Calculated properties

The (11-20) surface of V2IrC (P63/mmc) (7.1 Å film) was studied in PET-OMat-S (machine-learned potential), where its γ_surf equals 2.98 J/m^2. the intermetallic Ti5Mn4Cu (101) surface (No. 123) (film 11.6 angstroms in thickness) was studied in SOGGA (remark: doubtful: it includes the strain energy of another functional's geometry), where its γ_surf equals 2.72 J/m^2.